With dielectric-dependent range-separated hybrid r²SCAN, we obtain for 1T-SnS₂ (monolayer, free-standing), defect: K adatom (remark: depends on the cell's size; such values missed their lab check) a (−/0) defect level above the top of the valence band of 3.29 eV, a (−/0) defect level below the bottom of the conduction band of 0.29 eV and a (0/-1) charge transition level relative to the vacuum level of -4.73 eV.
With G0W0@r²SCAN + r²SCAN relaxation energies, we obtain for H at an interstitial site (Hᵢ) in ordered Sc₀.₁₂₅Al₀.₈₇₅N in Cm (atomically ordered alloy) (remark: a lower state may be missing; the host's gap may be too narrow; a doubtful quasiparticle; not converged with the cell's size; not checked against measurements) a (−/+) defect level above the top of the valence band of 3.58 eV.
With r2SCAN meta-GGA, we obtain for a substitutional N impurity at the O site (N_O) in β-Ga₂O₃ in C2/m (ground-state structure at each charge state q) (remark: not checked against measurements) a (0/+) defect level above the top of the valence band of 0.55 eV, a rate of change with pressure of ET − EV for the (+1/0) level of -9 meV/GPa and a linear pressure coefficient of E_CBM − ε(+1/0) of 54 meV/GPa.
Calculations on a substitutional C impurity at the S site (C_S) in molybdenite (MoS₂) in P6₃/mmc with G0W0@r²SCAN + r²SCAN+rVV10 relaxation energies (remark: not converged with the cell's size; not checked against measurements) yield a (−/0) defect level above the top of the valence band of 0.71 eV.
With HSE06 hybrid DFT, we obtain for the O adatom adsorbed above the outer Se atomic plane of free-standing monolayer Janus 2H-MoSSe (remark: such values missed their lab check) a (−/0) defect level above the top of the valence band of 2.48 eV, a (−/0) defect level below the bottom of the conduction band of -0.37 eV and a (0/-1) charge transition level relative to the vacuum level of -3.59 eV.
Calculations on the vacancy–Si complex (V_O–Si_Hf) in ordered Hf₀.₅Zr₀.₅O₂ in Pc (ordered alloy, ground-state structure in each charge state) with HSE06 hybrid DFT (remark: its two charges lie on unlike sites or axes; not checked against measurements) yield a (0/2+) defect level above the top of the valence band of 4.17 eV, a rate of change with pressure of ET − EV for the (+2/0) level of 25 meV/GPa and a linear pressure coefficient of E_CBM − ε(+2/0) of -14 meV/GPa.
With DD-RSH-CAM, we obtain for a substitutional Ce impurity at the W site (Ce_W) in 2H-WS₂ (remark: not converged with the cell's size; less sure for a partly filled d or f shell; a lower state may be missing; not checked against measurements) a (−/0) defect level above the top of the valence band of 0.25 eV and a (−/0) defect level below the bottom of the conduction band of 1.37 eV.
Calculations on Pd on Se's site in free-standing monolayer 2H-MoSe2 with rev-vdW-DF2 (remark: such values missed their lab check) yield a (−/0) defect level above the top of the valence band of 1.57 eV, a (−/0) defect level below the bottom of the conduction band of -0.07 eV and a (0/-1) charge transition level relative to the vacuum level of -3.97 eV.
Calculations on a substitutional Na impurity at the Sn site (Na_Sn) in α-SnO with r²SCAN+rVV10 with HSE06 band edges + a hydrogenic model with r²SCAN's band mass (remark: an unsure finite-size correction; this method missed its lab check) yield a (−/0) defect level above the top of the valence band of 0.11 eV and a (−/0) defect level below the bottom of the conduction band of 0.16 eV.
Calculations on a substitutional Pb impurity at the Hf site (Pb_Hf) in monoclinic HfO₂ in P2₁/c (N↑ − N↓ equivalent to 1 μB at q = +1 and 0 μB at q = 0) with HSE06 hybrid DFT (remark: the host itself traps this carrier about as well) yield a (0/+) defect level above the top of the valence band of 0.20 eV and a (0/+) defect level below the bottom of the conduction band of 5.52 eV.
With G0W0@r²SCAN + r²SCAN relaxation energies, we obtain for a substitutional S impurity at the O site (S_O) in baddeleyite (ZrO₂) (at the 4e position, surrounded by 3 zirconium and 1 oxygen atoms averaging 2.21 Å away) (remark: an unsure finite-size correction; the host's gap may be too narrow; not converged with the cell's size; not checked against measurements) a (4+/6+) defect level above the top of the valence band of 1.20 eV and a (2+/4+) defect level above the top of the valence band of 1.47 eV.
Calculations on free-standing hexagonal BN monolayer with one N atom replaced by Y with r²SCAN+rVV10+SOC (remark: such values missed their lab check) yield a (+/2+) defect level above the top of the valence band of -0.99 eV and a (+2/+1) charge transition level relative to the vacuum level of -7.03 eV.
Calculations on Ca on a lattice site (Ca_C) in cubic diamond (C) with DD-RSH-CAM yield a (+/2+) defect level above the top of the valence band of 1.07 eV, a (+/2+) defect level below the bottom of the conduction band of 4.49 eV, a (0/+) defect level above the top of the valence band of 1.78 eV, a (0/+) defect level below the bottom of the conduction band of 3.78 eV, a (−/0) defect level above the top of the valence band of 2.57 eV and a (−/0) defect level below the bottom of the conduction band of 2.98 eV.
With HSE06 hybrid DFT, we obtain for Rh on a lattice site (Rh_Si) in diamond cubic Si in Fd3̄m (remark: not converged with the cell's size; less sure for a partly filled d or f shell) a (−/0) defect level above the top of the valence band of 0.97 eV and a (−/0) defect level below the bottom of the conduction band of 0.17 eV. In the lab, Si (Fd-3m) shows a defect level below the conduction band of 0.33 eV (for Rh, acceptor, substitutional, hydrogenated sample).
Calculations on Pt at an interstitial site (Ptᵢ) in Si₂ON₂ in Cmc2₁ with DD-RSH-CAM (remark: a lower state may be missing; spin-orbit coupling matters here, and is left out; less sure for a partly filled d or f shell; the host's gap may be too wide; this method missed its lab check) yield a (+/2+) defect level above the top of the valence band of 2.01 eV, a (+/2+) defect level below the bottom of the conduction band of 6.10 eV, a (0/+) defect level above the top of the valence band of 3.85 eV, a (0/+) defect level below the bottom of the conduction band of 4.26 eV, a (2−/0) defect level above the top of the valence band of 5.71 eV and a (2−/0) defect level below the bottom of the conduction band of 2.39 eV.
With r2SCAN meta-GGA, we obtain for N-doped amorphous In-Ga-O (one N_O, In:Ga = 2:1) (where the host O had one 1.83 Å bond to Ga and two bonds to In of 2.11 and 2.19 Å) (remark: a learned potential made the glass; not checked against measurements, and a related check on crystals missed; one site in one model) a (−/+) defect level above the top of the valence band of 1.06 eV.
Calculations on a substitutional C impurity at the Al site (C_Al) in wurtzite AlN (ground-state structure at each charge state q) with r2SCAN meta-GGA (remark: not checked against measurements) yield a (−/0) defect level above the top of the valence band of 3.46 eV, a rate of change with pressure of ET − EV for the (0/-1) level of 7 meV/GPa and a linear pressure coefficient of E_CBM − ε(0/-1) of 35 meV/GPa.
With HSE06 hybrid DFT, we obtain for O at an interstitial site (Oᵢ) in α-Si₃N₄ in P31c (remark: a lower state may be missing; the host's gap may be too narrow; this method missed its lab check) a (0/+) defect level above the top of the valence band of 0.90 eV, a (0/+) defect level below the bottom of the conduction band of 5.23 eV, a (2−/0) defect level above the top of the valence band of 2.57 eV and a (2−/0) defect level below the bottom of the conduction band of 3.56 eV.
With G0W0@r²SCAN + r²SCAN relaxation energies, we obtain for a substitutional Si impurity at the O site (Si_O) in hexagonal La₂O₃ in P3̄m1 (site 2d, coordinated by 4 La and 3 O at 2.60 Å on average) (remark: r2SCAN misplaces the host's 4f levels; the host's gap may be too narrow; not converged with the cell's size; not checked against measurements) a (2−/0) defect level above the top of the valence band of 4.14 eV.
With HSE06 hybrid DFT, we obtain for Ni at an interstitial site (Niᵢ) in wurtzite GaN (N↑ − N↓ equivalent to 2 μB at q = +2 and 1 μB at q = +1) a (+/2+) defect level above the top of the valence band of 1.28 eV and a (+/2+) defect level below the bottom of the conduction band of 1.93 eV.
Calculations on a substitutional Cu impurity at the Ge site (Cu_Ge) in zinc-blende Ge₀.₅Si₀.₅ with HSE06 + a hydrogenic model with r²SCAN's band mass (remark: less sure for a partly filled d or f shell; this method missed its lab check) yield a (−/0) defect level above the top of the valence band of 0.03 eV and a (−/0) defect level below the bottom of the conduction band of 1.06 eV.
Calculations on a substitutional N impurity at the O site (N_O) in InGaZnO₄ in P2/m (with an ordered cation distribution, O site with local environment 2 Ga + 2 Zn, mean neighbour distance 2.03 Å, net spin moment 2 μB when the charge is +1 and 1 μB when it is 0, in a metastable geometry when it is +1) with DD-r²SCAN (remark: one charge is never the lowest (negative U)) yield a (0/+) defect level above the top of the valence band of 0.84 eV and a (0/+) defect level below the bottom of the conduction band of 3.24 eV.
Calculations on a substitutional B impurity at the Ge site (B_Ge) in α-GeTe in R3m with HSE06 hybrid DFT (remark: spin-orbit coupling matters here, and is left out; this method missed its lab check) yield a (0/+) defect level above the top of the valence band of 0.44 eV and a (0/+) defect level below the bottom of the conduction band of 0.28 eV.
Calculations on Cu_W in free-standing monolayer 2H-WSe₂ with HSE06 hybrid DFT (remark: such values missed their lab check) yield a (2−/−) defect level above the top of the valence band of 2.20 eV, a (2−/−) defect level below the bottom of the conduction band of -0.13 eV and a (-1/-2) charge transition level relative to the vacuum level of -3.27 eV.
Calculations on a substitutional C impurity at the Al site (C_Al) in corundum (Al₂O₃) with HSE06 hybrid DFT (remark: the host's gap may be too narrow; this method missed its lab check) yield a (0/+) defect level above the top of the valence band of 4.75 eV, a (0/+) defect level below the bottom of the conduction band of 3.36 eV, a (2−/0) defect level above the top of the valence band of 5.62 eV and a (2−/0) defect level below the bottom of the conduction band of 2.49 eV.
With r²SCAN with HSE06 band edges, we obtain for B at an interstitial site (Bᵢ) in Dy₂O₃ in Ia3̄ (remark: a lower state may be missing; the host's gap may be too narrow; 4f levels left out) a (0/+) defect level above the top of the valence band of 4.51 eV, a (0/+) defect level below the bottom of the conduction band of 0.94 eV, a (−/0) defect level above the top of the valence band of 4.91 eV and a (−/0) defect level below the bottom of the conduction band of 0.54 eV.
Calculations on Mg at an interstitial site (Mgᵢ) in ordered Ge₀.₂₅Si₀.₇₅ in P4̄m2 (atomically ordered alloy) with HSE06 hybrid DFT (remark: a lower state may be missing; a less sure level; may be too deep; this method missed its lab check) yield a (+/2+) defect level above the top of the valence band of 0.74 eV and a (+/2+) defect level below the bottom of the conduction band of 0.19 eV.
Calculations on the H–N complex (Hᵢ–N_O) in cubic Y₂O₃ in Ia3̄ (ground-state structure at each charge state q) with HSE06 hybrid DFT (remark: the pair may not be bound; not checked against measurements) yield a (0/3+) defect level above the top of the valence band of 1.25 eV, a rate of change with pressure of ET − EV for the (+3/0) level of -14 meV/GPa and a linear pressure coefficient of E_CBM − ε(+3/0) of 43 meV/GPa.
With HSE06 hybrid DFT, we obtain for a substitutional C impurity at the O site (C_O) in α-quartz SiO₂ in P3₂21 (N↑ − N↓ equivalent to 0 μB at q = +2 and 1 μB at q = +1) (remark: one charge is never the lowest (negative U)) a (+/2+) defect level above the top of the valence band of 2.25 eV and a (+/2+) defect level below the bottom of the conduction band of 5.57 eV.
Calculations on an intralayer Ti interstitial in free-standing monolayer InSe with dielectric-dependent range-separated hybrid r²SCAN (remark: the same atoms are lower as another defect; such values missed their lab check) yield a (0/+) defect level above the top of the valence band of 1.75 eV, a (0/+) defect level below the bottom of the conduction band of 1.43 eV, a (+1/0) charge transition level relative to the vacuum level of -5.20 eV, a (−/0) defect level above the top of the valence band of 2.50 eV, a (−/0) defect level below the bottom of the conduction band of 0.68 eV and a (0/-1) charge transition level relative to the vacuum level of -4.45 eV.
With HSE06 hybrid DFT, we obtain for interstitial Mo in zinc-blende CdS in F-43m (remark: a lower state may be missing; less sure for a partly filled d or f shell; a charge may not be stable; this method missed its lab check) a (3+/4+) defect level above the top of the valence band of 0.29 eV and a (3+/4+) defect level below the bottom of the conduction band of 1.81 eV.
With r²SCAN with HSE06 band edges, we obtain for a substitutional O impurity at the As site (O_As) in zinc-blende BAs (remark: this method missed its lab check) a (0/+) defect level above the top of the valence band of 0.37 eV, a (0/+) defect level below the bottom of the conduction band of 1.46 eV, a (−/0) defect level above the top of the valence band of 1.12 eV and a (−/0) defect level below the bottom of the conduction band of 0.71 eV.